Computed values

| crystal | symmetry | system | method | remark | result |
|---|---|---|---|---|---|
| wurtzite GaN | - | point defect F_N, q = +2, defect density 1×10²⁰ cm⁻³, without phonon-carrier scattering, orientational average | HSE06 (partly with r2SCAN force constants) + T-matrix and Boltzmann transport | the same calculation in r2SCAN missed its lab check on dopants that give free carriers; the defect's scattering is probably a little low | lattice thermal conductivity at 200 K 182 W/(m K); lattice thermal conductivity at 400 K 90.0 W/(m K); lattice thermal conductivity at 600 K 63.0 W/(m K) |
| amorphous Ta₂O₅ surface bearing 4.7 OH groups per nm² | - | reaction [C5H7O2]* + Ru(EtCp)2 → EtCp* + [C5H7O2]Ru(EtCp)* (Ru(EtCp)2 = bis(ethylcyclopentadienyl)ruthenium) at a full inhibitor layer of acetylacetone (enol) (bound by Hacac + OH* → C5H7O2* + H2O; 3.1 per nm²), at a gas pressure of 10 Pa, in a 1.27 nm² simulation cell | transition-state theory on r2SCAN+rVV10 | not checked against measurements; a higher saddle may lie on the way; crowded by its periodic images; from a constrained structure, not a true saddle; one patch of a glass that a learned potential made; the constraint may raise the top; the product can fall back, so it assumes a further step that takes 1 s; the slab has a lower form; with estimated vibrations | log10 of the net rate per site in s⁻¹, ignoring competing reactions (150 °C) -45.0; log10 of the net rate per site in s⁻¹, ignoring competing reactions (250 °C) -39.3; log10 of the net rate per site in s⁻¹, ignoring competing reactions (350 °C) -35.5 |
| clean (100) surface of TiN | - | reaction [C6H6N]* + Ru(tmm)(CO)3 → [C6H6N]Ru(tmm)(CO)2* + CO (Ru(tmm)(CO)3 = tricarbonyl(trimethylenemethane)ruthenium) at a full inhibitor layer of aniline (bound by aniline → C6H6N* + ½ H2; 4.5 per nm²), at a gas pressure of 10 Pa, in a 1.78 nm² simulation cell | transition-state theory on optB88-vdW//r2SCAN+rVV10 | not checked against measurements; from a constrained structure, not a true saddle; its electronic state is in doubt; the final products' energy is unknown; with estimated vibrations | log10 of the net rate per site in s⁻¹, ignoring competing reactions (150 °C) -65.1; log10 of the net rate per site in s⁻¹, ignoring competing reactions (250 °C) -53.2; log10 of the net rate per site in s⁻¹, ignoring competing reactions (350 °C) -45.0 |
| bilayer-stepped 4H-SiC(0001̄):H surface | - | reaction SiCl2(g) + H* → SiHCl2* (insertion in a surface bond) at a surface Si atom at a step's edge, in-plane supercell area 2.62 nm² | transition-state theory on rev-vdW-DF2//r2SCAN+rVV10 | not checked against measurements | log10 of the rate of crossing the barrier in s⁻¹ (from the gas at 1 Torr, per free site, 1100 °C) 0.3; log10 of the rate of crossing the barrier in s⁻¹ (from the gas at 1 Torr, per free site, 1350 °C) 0.6; log10 of the rate of crossing the barrier in s⁻¹ (from the gas at 1 Torr, per free site, 1600 °C) 0.8; log10 of the rate constant of crossing the barrier in s⁻¹ (from the adsorbed state, 1100 °C) 8.7; log10 of the rate constant of crossing the barrier in s⁻¹ (from the adsorbed state, 1350 °C) 9.3; log10 of the rate constant of crossing the barrier in s⁻¹ (from the adsorbed state, 1600 °C) 9.7 |
| gaseous TiF3Cl⁺ | - | doublet, cation of: chlorotrifluorotitanium | ωB97X-D3(BJ) | - | zero-point energy 0.222 eV; lowest harmonic wavenumber 61 cm-1; highest harmonic wavenumber 894 cm-1 |
| one Rh atom filling a monovacancy 2.2 Å beneath the Ir(111) surface | - | - | rev-vdW-DF2 | this method missed its lab check on pure metals | substitution energy (Rh taken from solid Rh, Ir returned to solid Ir) -0.13 eV; segregation energy (from the like site 4.4 Å deep, negative if this site is favored) -0.04 eV |
| splitting of chemisorbed Mo(CH₃NCH₂) into a molybdenum adatom and adsorbed CH₃NCH₂ on Mo(110) | - | - | harmonic transition-state theory on RPBE//rev-vdW-DF2 | - | log10 of the forward rate constant in s⁻¹ (200 °C) 8.0; log10 of the forward rate constant in s⁻¹ (300 °C) 8.9; log10 of the forward rate constant in s⁻¹ (400 °C) 9.6; log10 of the backward rate constant in s⁻¹ (300 °C, per site at unit coverages) 6.7 |
| β-Si₃N₄(0001) covered with NH₂ (6.0 nm⁻²) and NH (6.0 nm⁻²) | - | band of the symmetric N-H stretch of weakly hydrogen-bonded NH2 bonded to Si (2 modes per cell) at the reacting site before the step N-H* + SiMe2(NMe2)2 → N-SiMe(NMe2)2* + CH4, 1.5 nm² per periodic cell | r2SCAN+rVV10 | - | mean length of the stretching bonds 1.011 Å; Cartesian force constant between the bond's two atoms (along the bond) 41.9 eV/Å²; hydrogen-bond length from H to N 2.24 Å |
| wurtzite ZnO | P6₃mc | point defect Zr_Zn, q = +2, defect density 1×10²⁰ cm⁻³, without phonon-carrier scattering, orientational average | PBEsol (partly with r2SCAN force constants) + T-matrix and Boltzmann transport | the same calculation in r2SCAN missed its lab check on dopants that give free carriers; the defect's scattering is probably a little low; the change in the bonds probably reaches beyond the atoms calculated | reduction of the lattice thermal conductivity at 300 K 36 %; added thermal resistivity at 300 K 12 m K/kW |
| Ni(dmap)2 adsorbed on Ni-terminated δ-Ni2Si(100) (axes b < a < c) precovered with 5.1 I per nm² | - | 1.57 nm² cell, dmap: 1-dimethylamino-2-propoxide | r2SCAN+rVV10//rev-vdW-DF2 | the same calculation in rev-vdW-DF2 missed its lab check on clean surfaces | adsorption energy (negative if bound) -1.30 eV |
| splitting of Mo(PF₃)₄* into Mo(PF₃)₃* and PF₃* on the Mo₃Si(110) surface with silicon as the outermost layer | - | - | RPBE//rev-vdW-DF2 | this method puts whole depositions too far uphill | reaction energy (each species adsorbed separately) -1.11 eV |
| a-SiO_x with x = 1.5 (simulation cell: Si₄₄O₆₆) | - | reaction Si-O + HF → Si-F + H-O of one molecule with one Si-O bond, attack on Si bonded to 4 O, cleaving one typical 1.64 Å bond to O that bridges 2 Si at 124° | r2SCAN on r2SCAN+rVV10 geometries | not checked against measurements; the glass is a bond-switching model | energy of the molecule beside the bond before it reacts (relative to the free gas and the empty glass) -0.39 eV |
| Si in place of one Rh atom 0.8 Å below the Si-terminated MnP-type RhSi(011) surface | - | cell edges b₀ < a₀ < c₀ | RPBE on rescaled rev-vdW-DF2 geometries | the same calculation in rev-vdW-DF2 missed its lab check on pure metals; metastable, as a structure with a displaced host atom lies lower | substitution energy (Si taken from solid Si, Rh returned to solid Rh) 2.00 eV |
| gaseous TiCl3(OPh) | - | name: trichloro(phenoxo)titanium | PBE0-D3(BJ)//ωB97X-D3(BJ) | not checked against measurements | vertical ionization energy 8.96 eV; adiabatic ionization energy 8.49 eV; vertical electron affinity 1.81 eV; adiabatic electron affinity 2.47 eV; anion vertical detachment energy 2.99 eV |
| gaseous AlH2Et⁺ | - | doublet, cation of: ethyldihydridoaluminium | ωB97X-D3(BJ) | - | Al-H distance (center to ligand) 1.554 Å; Al-C distance (center to ligand) 2.215 Å; C-Al-H angle 106 degrees; H-Al-H angle 148 degrees |
| CuAu-I ordered InGaAs2 | P-4m2 | Ir on Ga's site, net spin 1 μB at charge +1 and 2 μB at charge 0 | HSE06 | the spin is unsure | mass-weighted displacement ΔQ between the charge states (+1/0) 2.93 amu^½ Å; largest displacement of an atom between the charge states (+1/0) 0.11 Å |